Simulation summary

Lu2In2S (R-3m)
functional: HSE06
average volume per atom: 24.8 Å3/atom

BaSr2CdTe4 (Cmmm)
functional: HSE06
theoretical electronic band gap: 1.78 eV

Al5P3Sb2 (R3m)
functional: HSE06
ΔHf: -0.47 eV per atom

MgY2Ag (P4/mmm)
functional: vdW-DF3-opt1
C13: 41.31 GPa
C33: 74.70 GPa
C44: 36.22 GPa
VRH Poisson's ratio: 0.282
polycrystalline longitudinal sound velocity: 4.241 km s⁻¹
transverse wave speed cT in a polycrystalline solid: 2.337 km s⁻¹

Ba2ZrNbO6 (Fm-3m)
functional: optB88-vdW
average volume per atom: 14.4 Å3/atom

Ta2MoSi6 (C222)
functional: TPSS
ΔHf: -0.53 eV per atom

Ta2RuAl3 (R-3m)
functional: PBEsol
ΔHf: -0.40 eV per atom

Y2Hf2RuIr3 (I4mm)
functional: PBEsol
density of states within about 0.4 eV of the Fermi energy: 0.489 states/eV per atom
Voigt–Reuss–Hill shear modulus: 59.74 GPa
polycrystalline Young's modulus (Hill): 160.3 GPa
max. Γ phonon freq. (computed cell): 209.0 cm-1
E_mix (ref. YHfIr2 and YHfRu2, both P4/mmm): -19.25 meV atom⁻¹
VRH Poisson's ratio: 0.342

Li5VO5 (C2/m)
functional: r2SCAN
average volume per atom: 8.7 Å3/atom

Mg3Zn3GeO8 (C2/m)
functional: r2SCAN
ΔHf: -2.19 eV per atom

YAgO2 (P63/mmc), pressurized to 12 GPa
functional: r2SCAN
remark: without LO-TO splitting
highest phonon wavenumber at q = 0 (without LO–TO splitting): 724 cm-1

Rb2AgIrCl6 (I4/m)
functional: r2SCAN
C33: 42.52 GPa
C44: 6.46 GPa
VRH Poisson's ratio: 0.390
polycrystalline longitudinal sound velocity: 3.225 km s⁻¹
transverse wave speed cT in a polycrystalline solid: 1.369 km s⁻¹
Debye temperature (elastic): 156.5 K

GeS2 (P3121), (0001) in-plane biaxial strain of -1.5%
functional: CHGNet 0.3.0 (machine-learned potential)
E_strained − E_unstrained: 1.010 meV atom⁻¹
average in-plane stress (σxx + σyy)/2 (tensile > 0): -0.502 GPa

W2RuNi (Pmm2), under uniaxial strain of +2% in the [001] direction
functional: PBEsol
average volume per atom: 13.9 Å3/atom

NaICl2 (C2/c), ε_biax = +2% in the (001) plane, all other strains zero
functional: HSE06
remark: without LO-TO splitting
highest phonon wavenumber at q = 0 (without LO–TO splitting): 265 cm-1

Zn2NiSi (P63/mmc)
functional: PBEsol
ΔHf: -0.24 eV per atom

Ir3WO8 (Immm)
functional: MS-B86bl
density of states within about 0.4 eV of the Fermi energy: 0.424 states/eV per atom
spin polarisation in the vicinity of the Fermi level: 0.98 %
maximum local spin moment: 0.160 μ_B

La2SnSe4 (C2/m)
functional: PBEsol
minimum optical phonon frequency ω_min at the Γ point (imaginary modes negative): 37.71 cm-1

MgZnSe2 (R-3m)
functional: HSE06
theoretical electronic band gap: 1.20 eV

NbNi2 (Cmcm), (001) in-plane biaxial strain of -0.8%
functional: r2SCAN
longest Ni–X distance (X = first-shell neighbor): 3.000 Å
εzz (z normal to the (001) plane): 0.705 %

SrHg2Al2 (I4/mmm)
functional: HSE06
theoretical electronic band gap: 0.00 eV

In4AlGaP2As4 (Cm)
functional: r2SCAN
average volume per atom: 25.7 Å3/atom

In2BC2 (I4/mmm)
functional: HSE06
C33: 395.6 GPa
C44: 48.40 GPa
VRH Poisson's ratio: 0.274
polycrystalline longitudinal sound velocity: 5.585 km s⁻¹
transverse wave speed cT in a polycrystalline solid: 3.116 km s⁻¹
Debye temperature (elastic): 435.3 K

W3MoC4 (Cmm2)
functional: PBEsol
Debye temperature (elastic): 683.9 K

MgCd3O4 (Pmmm)
functional: r2SCAN
ΔHf: -1.64 eV per atom

Ag2NbAsO6 (P-1)
functional: SevenNet-l3i5 (machine-learned potential)
remark: without LO-TO splitting
highest phonon wavenumber at q = 0 (without LO–TO splitting): 861 cm-1

ScSb2Se3SBr (Cm)
functional: r²SCAN+D3(BJ)-ATM
remark: doubtful: it includes the strain energy of another functional's geometry
E_mix (ref. ScSb2S4Br and ScSb2Se4Br, both C2/m): -7.780 meV atom⁻¹

TiHfTaGe6 (P2)
functional: N12
average volume per atom: 15.9 Å3/atom

TaTiGe2Si2 (C2/m)
functional: AM05
density of states within about 0.2 eV of the Fermi energy: 0.490 states/eV per atom

Li3AuCl4 (R3m)
functional: vdW-DF2
minimum optical phonon frequency ω_min at the Γ point (imaginary modes negative): -58.92 cm-1

Nb5Zn (Cmmm)
functional: PET-OMAD-S (machine-learned potential)
Debye temperature (elastic): 282.0 K

PtPd (I41/amd)
functional: LAK
density of states within about 0.2 eV of the Fermi energy: 2.022 states/eV per atom
Fermi velocity averaged over the Fermi surface: 2.543 10⁵ m/s